First-principles data

Task: estimate the r2SCAN result for orthorhombic gadolinium orthoferrite.
Answer: cohesive energy E_coh 6.19 eV/atom

In experiments on Sb2Te3 (R-3m), the cohesive energy is 2.53 eV per atom (heats of formation).
Q: What does r2SCAN give for rhombohedral Sb2Te3 (R-3m)?
A: The cohesive energy E_coh is 2.51 eV/atom.

Q: What does r2SCAN give for L12 Rh3Nb?
A: The cohesive energy E_coh is 6.26 eV/atom.

Measurements on Te (P3121) find a cohesive energy of 193 kJ/mol, or 2 eV per atom (atomisation enthalpy at 298 K).
Task: estimate the r2SCAN result for t-tellurium.
Answer: cohesive energy E_coh 2.27 eV/atom

Task: estimate the r²SCAN+rVV10 result for Cd2SnO4 (Pbam).
Answer: cohesive energy E_coh 4.12 eV/atom

Q: What does r2SCAN give for CsGeB3O7 (Pna2_1)?
A: The cohesive energy E_coh is 5.95 eV/atom.

Task: estimate the r²SCAN+rVV10 result for corundum-type Ta2Mg4O9.
Answer: cohesive energy E_coh 6.45 eV/atom

Q: What does r2SCAN give for antifluorite magnesium plumbide?
A: The cohesive energy E_coh is 2.24 eV/atom.

Q: What does r2SCAN give for Pb4V2O21Se6 (Fdd2)?
A: The cohesive energy E_coh is 4.23 eV/atom.

Q: What does r2SCAN give for Ga4SnSe7 (Pc)?
A: The cohesive energy E_coh is 3.37 eV/atom.

Q: What does r2SCAN give for orthorhombic SnAg8Se6 (remark: it relaxed far from the starting structure)?
A: The cohesive energy E_coh is 2.97 eV/atom.

Q: What does r²SCAN+rVV10 give for orthorhombic dinickel silicide?
A: The cohesive energy E_coh is 5.42 eV/atom.

Q: What does r²SCAN+rVV10 give for B2 YMg (Pm-3m)?
A: The cohesive energy E_coh is 3.19 eV/atom.

Q: What does r2SCAN give for B2 GaRh (Pm-3m)?
A: The cohesive energy E_coh is 4.87 eV/atom.

Q: What does r²SCAN+rVV10 give for Pb2V2O11Se2 (P-1)?
A: The cohesive energy E_coh is 4.85 eV/atom.

Q: What does r²SCAN+rVV10 give for Ti5Ge3 (P63/mcm)?
A: The cohesive energy E_coh is 5.37 eV/atom.